First-principles data

With PBE+D3(BJ), we obtain for BiSc3SeTe5 [Cm] a mean atomic volume of 28 Å3/atom. Calculations on neutral Ti_Al (next to 8 Al and 4 Ti) in intermetallic Ti4Nb3Al9 [P4/mmm] (32-atom cell, from the pure elements) with LAK (remark: doubtful: it includes the strain energy of another functional's geometry) yield a defect formation energy of -0.8 eV. Calculations on orthorhombic Ag3Sn (100) (9.6 Å film) with GGA-PBEsol yield a workfunction of 4.5 eV. With PET-OMat-S (machine-learned potential), we obtain for SnSiGe2 (110) [I-42d] (6.3 Å film, hydrogen-capped) a surface energy γ relative to the bulk crystal and gas-phase H2 of 0.243 J m-2.